DFT results

Within ωB97M-V//ωB97X-D3(BJ), removal of one neutral chlorine atom from gaseous CF2Cl⁻ to leave CF2⁻ (remark: not checked against measurements) is found to have an energy change on dissociation at 0 K of 3.94 eV.
Within ωB97M-V//ωB97X-D3(BJ), the gas-phase dissociation Hf(OEt)⁺ → Hf⁺ + OEt (remark: not checked against measurements; spin-contaminated; an atom's spin-orbit lowering may be too small; a structure keeps a stray imaginary mode) is found to have an energy change on dissociation at 0 K of 5.57 eV.